First-principles data

Task: estimate the DFT (r2SCAN) result for a freestanding [001]-oriented nanowire, 0.43 nm in diameter, of Al3Ti (I4/mmm) (D022 structure, 8 atoms per repeat, as Al6Ti2).
Answer: share of the bulk's bonds lost in the ideal cut (bonds of up to 3.24 Å) 58 % and share of undercoordinated atoms in the ideal cut 100 %

Q: What does B2GP-PLYP-D3(BJ)//ωB97X-D3(BJ) give for the gas-phase dissociative ionization e⁻ + SbCl3(NHMe2) → SbCl2(NHMe2)⁺ + Cl + 2 e⁻ (remark: not checked against measurements)?
A: The thermochemical threshold energy at 0 K is 9.50 eV.

Task: estimate the DFT (r2SCAN) result for Mg diffusion along the coincidence interface between Cu (111) and the N-terminated (0001) face of WC-type TaN (matched at 4:3 surface cells, rotated by 30°, TaN strained by -0.6% and -0.6%) (remark: this method missed its lab check; an idealized interface).
Answer: segregation energy from its most stable site in bulk Cu (negative if bound) -1.15 eV

Q: What does LC-ωPBE-D3(BJ)/SMD//B3LYP-D4 give for aqueous Si-Ge scission with HF2⁻ as the etching species (Si(OH)F2-GeH3 cluster for SiGe) (3 further explicit waters, etchant at 1 mol/L, an alternative to the lowest path found, associative path) (remark: this method missed its lab check; ωB97M-V's barriers for Ge and SiGe are far above those from measured etch rates)?
A: The Gibbs energy barrier at 25 °C (largest rise from the reactants or any minimum reached first) is 68.1 kJ/mol.

Task: estimate the ωB97M-V//r2SCAN+rVV10 result for the reaction Zr* + 4 F* + PMe3(g) → Zr vacancy + ZrF4(PMe3)(g) at a top Zr atom (originally bonded to 6 F; already out on the surface, 6.4 Å from its lattice site) on m-ZrO2(-111) fluorinated to 18.0 F per nm² (in a rebuilt form of the surface, 1.33 nm² cell) (remark: not checked against measurements; the surface has many rebuilt forms, and lower ones may exist; the surface is metastable, as it has a lower form).
Answer: overall reaction energy per atom removed 1.67 eV

Q: What does HSE06 on r2SCAN geometries give for an O atom (bonded to 1 In, 1 Ga and 2 Zn; 3.08 Å from the defect) at an O vacancy (charge +2; the missing O was bonded to 1 In, 1 Ga and 1 Zn; nearest metals Zn at 1.9 Å, In at 2.2 Å, Zn at 2.5 Å, Ga at 3.1 Å and Zn at 3.4 Å) in amorphous phase of InGaZnO4 (270 K/ps quench) (remark: such values missed their lab check; a learned potential made the glass; includes a lasting rearrangement of the glass)?
A: The quadrupole coupling C_Q of ¹⁷O is -2.30 MHz.

Task: estimate the DFT (LDA) result for Sr/Hf co-substituted wurtzite GaN with cation-site fractions of 8.33% Sr and 8.33% Hf (stress-free, one quasi-random Ga40Sr4Hf4N48 cell) (remark: not checked against measurements).
Answer: electromechanical coupling kt² 2.7 %

Q: What does hybrid DFT (HSE06) give for Ni on Ti's site in anatase TiO2 (I41/amd) (net spin 1 μB at charge +1 and 0 μB at charge 0) (remark: the same atoms are lower as another defect; a lower electronic state was found; such barriers missed their lab check, and real ones can be far lower)?
A: The classical capture barrier from the configuration-coordinate curves (electron capture at charge +1) is 0.55 eV.

Q: What does TASK on r2SCAN geometries give for AlP:Te (F-43m, N_Te = 7.6×10²⁰ cm⁻³, 3.12% of P sites) (periodic array of neutral dopants, at the undoped r2SCAN lattice, no spin-orbit coupling) (remark: not checked against measurements)?
A: The dopant scattering potential for electrons (rms matrix element times cell volume, between states 1.15 Å⁻¹ apart and 0.00 eV from the band edge) is 120 eV Å³.

Q: What does PBEsol ΔSCF on r2SCAN+rVV10 geometries give for an N atom (in C4H12N2Zr; bonded to 2 C and Zr; one of 2 alike) of the adsorbed product of the step O-H* + O-Zr(NMe2)3* → (O)2Zr(NMe2)2* + HNMe2 (earlier: Zr(NMe2)4 binds at O-H and loses NMe2 as HNMe2) on hydroxylated (0001) slab of hexagonal La2O3 (OH coverage: 10.0 nm⁻²) (coverage 0.83 per nm²) (remark: not checked against measurements; one of several forms of this termination; the surface is metastable, as it has a lower form; the product may have lower forms; a little less sure, as it converged slowly)?
A: The core-level N 1s binding-energy shift (relative to N bonded to 2 C and Zr in gaseous Zr(NMe2)4) is -1.98 eV.

Task: estimate the r2SCAN on r2SCAN+rVV10 geometries result for a Ge atom (in GeH; bonded to H, and to 4 Ta of the surface) of reacted GeH4 (split into GeH (on Ta) and 3 × H (on Ta)) on clean Ta(110) (coverage 0.81 per nm²) (remark: other products may be lower).
Answer: Bader charge of Ge (ground state) -0.44 e, Bader charge of Ge (with the core hole, counting its charge) -0.63 e and adsorbate's gain of Bader electrons with the core hole (which overstates the charge transfer) 1.11

Q: What does hybrid DFT (HSE06) give for an O dangling bond (backed by one Ge) with added H near the interface of GeO2 on Ge(111) (5.3 Å into the amorphous GeO2 from interface 2) (remark: one site in one model; a lower structure may be missing; not checked against measurements)?
A: The binding energy (positive if bound) relative to a free H atom (charge 0 before and after) is 5.41 eV, the binding energy (positive if bound) relative to a free H atom (Fermi level at the VBM of Ge) is 4.80 eV, the binding energy (positive if bound) relative to a free H atom (Fermi level at mid-gap of Ge) is 4.47 eV and the binding energy (positive if bound) relative to a free H atom (Fermi level at the CBM of Ge) is 4.14 eV.

Task: estimate the r2SCAN+rVV10 result for a free-standing ZrO2 slab (parent phase: monoclinic P21/c, orientation: (-111), cation layers: 6) (bare, doped with 1 Ta for Zr and 1 N for O per 44 Å² cell, dopants in the middle layers) (remark: not checked against measurements).
Answer: shortest distance from Ta to N 1.99 Å and mean change in the bond vectors far from the dopants 0.01 Å

Task: estimate the harmonic transition-state theory on r2SCAN+rVV10//rev-vdW-DF2 result for dissociation of adsorbed cyclo[C(CH3)N(CH3)SiH2N(CH3)] into adsorbed cyclo[C(CH3)N(CH3)SiHN(CH3)] and adsorbed H on the Ni/Si-terminated NiSi(010) slab (axis convention b < a < c) (remark: the same calculation in rev-vdW-DF2 missed its lab check on barriers).
Answer: log10 of the forward rate constant in s⁻¹ (200 °C) 10.4, log10 of the forward rate constant in s⁻¹ (300 °C) 10.9, log10 of the forward rate constant in s⁻¹ (400 °C) 11.2 and log10 of the backward rate constant in s⁻¹ (300 °C, per site at unit coverages) 7.5

Task: estimate the r2SCAN on HSE06 geometries result for the Sc_Si–F_C complex in 4H-SiC (P63mc) (4H polytype, charge -1, spin 1/2, on the hexagonal site of Si and the quasi-cubic site of C, about Cs symmetry, nucleus: Si with 4 C at 1.88 to 1.90 Å, 5.18 Å from the atom with the most spin, mean of 2 alike).
Answer: net spin on the atom (in its Voronoi cell) 0.021 electrons

Task: estimate the binary-encounter-Bethe (BEB) theory on G0W0 levels//ωB97X-D3(BJ) result for gaseous SnHBr3 (name: tribromohydridotin) (remark: not checked against measurements).
Answer: total electron-impact ionization cross section at 100 eV 15.4 Å², total electron-impact ionization cross section at 200 eV 11.3 Å², total electron-impact ionization cross section at 500 eV 6.25 Å² and total electron-impact ionization cross section at 1000 eV 3.69 Å²

Task: estimate the transition-state theory on r2SCAN+rVV10 result for the etch step (*NH)(*O)SiF2 + HF(g) → (*O)SiF3···*NH2 (HF adding across the Si-N back bond; once the site has reacted with 1 HF) on NH2/OH/NH-terminated a-Si2N2O (1.7, 3.4 and 3.4 groups/nm², respectively) (at the Si that starts bonded to F at 1.58, F at 1.60, O at 1.62 and N at 1.68 Å, 1.18 nm² cell) (remark: this method missed its lab check on barriers; a higher saddle may lie on the way; its edge-sharing tetrahedra may be unusually reactive; one patch of a glass that a learned potential made; one site of one small amorphous model; the surface is metastable, as it has a lower form).
Answer: log10 of the rate constant of crossing the barrier in s⁻¹ (from the adsorbed state, 25 °C) -11.4, log10 of the rate constant of crossing the barrier in s⁻¹ (from the adsorbed state, 250 °C) -1.3 and log10 of the rate constant of crossing the barrier in s⁻¹ (from the adsorbed state, 600 °C) 4.1

Q: What does LAK on r2SCAN geometries give for an In atom (bonded to 5 O; 2.49 Å from the defect) at interstitial H (charge +1; as a hydroxyl; nearest metals In at 2.5 Å, In at 2.5 Å, In at 2.8 Å, In at 3.0 Å and In at 3.1 Å) in a-InGaO (In:Ga = 2:1) (remark: such values missed their lab check, which had only other elements; a learned potential made the glass; the sign means little, as η is near 1)?
A: The quadrupole coupling C_Q of ¹¹⁵In is 106 MHz.

Task: estimate the PBE0-D3(BJ)/SMD//B3LYP-D4 result for Ge–Ge bond breaking in GeH(OH)2–GeH3 by hydrolysis under acid (H3O⁺) in aqueous medium, a molecular model of germanium (3 further explicit waters, etchant at 1 mol/L, direct path with no adduct) (remark: this method missed its lab check; in ωB97M-V/SMD it lies below a neighboring minimum, so is no barrier from that side; probably too high, as the hydronium must stay beside the bond).
Answer: Gibbs energy of the second transition state relative to the separated reactants (2 H transfers, 25 °C) 165.7 kJ/mol

Q: What does PW6B95-D3(BJ)//ωB97X-D3(BJ) give for the product complex of the gas-phase protolysis Cu(iPr-amd) + CH3CH(CH3)OH → Cu(CH3CH(CH3)O) + HiPr-amd (singlet; HiPr-amd: N,N'-diisopropylacetamidine, iPr-amd: N,N'-diisopropylacetamidinate) (remark: not checked against measurements)?
A: The enthalpy at 298 K relative to the separated reactants is -144.5 kJ/mol.

Task: estimate the LAK on r2SCAN geometries result for a Ga atom (bonded to 4 O; 2.69 Å from the defect) at interstitial H (charge -1; as a hydroxyl; nearest metals Zn at 2.5 Å, Ga at 2.5 Å, Zn at 2.6 Å, Ga at 2.7 Å and Zn at 2.8 Å) in amorphous mixed oxide of indium, gallium and zinc in the atomic proportions 1:1:2 (remark: such values missed their lab check; a learned potential made the glass; metals trap two of the electrons, and in HSE06 such forms are almost never as stable as charge +1; includes a lasting rearrangement of the glass).
Answer: quadrupole coupling C_Q of ⁷¹Ga 22.2 MHz

Task: estimate the DFT (r2SCAN) result for the S_N–B_Al complex in wurtzite AlN (P63mc) (in its lowest form at each charge) (remark: not checked against measurements).
Answer: lowest principal value of the elastic dipole (positive if it expands the crystal) (charge +1, Fermi level at the valence band top) -2.8 eV, middle principal value of the elastic dipole (positive if it expands the crystal) (charge +1, Fermi level at the valence band top) 2.2 eV and highest principal value of the elastic dipole (positive if it expands the crystal) (charge +1, Fermi level at the valence band top) 8.8 eV

Task: estimate the hybrid DFT (HSE06) result for the Se_Si–Au_Si complex in c-Si (charge 0, spin 1/2, about Cs symmetry, nucleus: Si with 3 Si at 2.32 to 2.33 Å and 1 Au at 2.35 Å, 2.35 Å from the atom with the most spin) (remark: sensitive to the k-mesh; the isotropic part lacks core polarization).
Answer: isotropic ²⁹Si hyperfine coupling a 23.0 MHz and axial ²⁹Si hyperfine coupling b (A∥ = a + 2b) 0.65 MHz

Q: What does DFT (r2SCAN) give for an O atom (bonded to 3 In; 2.68 Å from the defect) at an O vacancy holding two H (charge 0; as two H on metals; the missing O was bonded to 4 In; nearest metals In at 2.1 Å, In at 2.2 Å, In at 2.4 Å, In at 2.9 Å and In at 3.9 Å) in amorphous form of In2O3 (remark: such values missed their lab check; a learned potential made the glass)?
A: The quadrupole coupling C_Q of ¹⁷O is 5.37 MHz and the field-gradient asymmetry η is 0.38.

Q: What does r2SCAN + harmonic transition-state theory give for a Ge dangling bond with three Ge back-bonds in the near-interface region of Ge(001) covered by SiO2 (1.1 Å into the Ge from interface 2, total charge +1, reaction: Ge-H + H in a bond of the channel → bare Ge + H2) (remark: one path at one site in one model; only H's modes are counted; no tunnelling; not checked against measurements)?
A: The kinetic isotope effect on the forward rate, hydrogen over deuterium (at 125 °C) is 1.9 and the kinetic isotope effect on the forward rate, hydrogen over deuterium (at 400 °C) is 1.6.

Task: estimate the DD-RSH-CAM result for Ru_Ga in ordered Ga0.875Al0.125As (F-43m) (an ordered alloy, on the 4a site with 4 As neighbours at a mean 2.46 Å).
Answer: distance from the Ru atom to its nearest neighbour, As (charge -2) 2.42 Å and displacement of the Ru atom from the lattice site (charge -2) 0.01 Å

Q: What does DFT (r2SCAN) give for the Si_Ga–O_As complex in zinc-blende GaAs (charge +2, Cs symmetry, local vibrational mode: the 4th highest of 4)?
A: The isotope shift of the harmonic wavenumber (³⁰Si in place of ²⁸Si at the defect's Si) is -6.7 cm-1 and the isotope shift of the harmonic wavenumber (¹⁸O in place of ¹⁶O at the defect's O) is -3.5 cm-1.

Task: estimate the r2SCAN+rVV10 on rescaled r2SCAN geometries result for interstitial P in W (Pm-3n) (under 1 bar of P2, if no compound forms) (remark: not checked against measurements).
Answer: log10 of the solubility in P atoms per host atom (100 °C) -44.7, log10 of the solubility in P atoms per host atom (400 °C) -27.0 and log10 of the solubility in P atoms per host atom (800 °C) -18.8

Task: estimate the PBEsol on HSE06 geometries result for As_Ga in beta-Ga2O3 (C2/m) (charge +1, spin 1/2, on the Ga site with 4 O at a mean 1.84 Å, about Cs symmetry, nucleus: O with 1 As at 1.80 Å and 2 Ga at 1.96 Å, 1.8 Å from the atom with the most spin) (remark: this charge is never the stable one).
Answer: isotropic ¹⁷O hyperfine coupling a -139 MHz, axial ¹⁷O hyperfine coupling b (A∥ = a + 2b) -28.8 MHz and net spin on the atom (in its Voronoi cell) 0.174 electrons

Task: estimate the DFT (r2SCAN) result for a free-standing 3.12 nm thick (001) film of WSi2 (I4/mmm) (24 atomic layers, both faces Si-terminated and cut 1.29 Å above the next W layer).
Answer: relaxed interlayer spacing (layers 1 and 2 from the top) 1.247 Å, relaxed interlayer spacing (layers 2 and 3 from the top) 1.267 Å and relaxed interlayer spacing (layers 3 and 4 from the top) 1.293 Å

Task: estimate the harmonic transition-state theory on rev-vdW-DF2 result for N2H4(ads) → 2 NH2(ads) on Mo(321) with 6.3 preadsorbed I atoms per nm² (1.11 nm² cell) (remark: this method missed its lab check on clean surfaces' barriers; the barrier may be too high, as the path starts above the reactants' lowest state; any barrier to entering the layer is left out).
Answer: log10 of the reaction probability per collision from the gas (300 °C, if the layer doesn't block it) 0.0

Q: What does hybrid DFT (HSE06) give for the V_O–Sc_Zr complex in monoclinic ZrO2 (in its lowest form at each charge) (remark: not checked against measurements)?
A: The relaxation volume (charge -1, Fermi level at the valence band top) is -1.0 Å³, the relaxation volume (charge -1, Fermi level at the conduction band bottom) is -0.4 Å³, the slope of the formation energy with tensile biaxial strain in the (001) plane (charge -1, Fermi level at the valence band top) is -47 meV/% and the slope of the formation energy with tensile strain under uniaxial stress along [100] (charge -1, Fermi level at the valence band top) is -40 meV/%.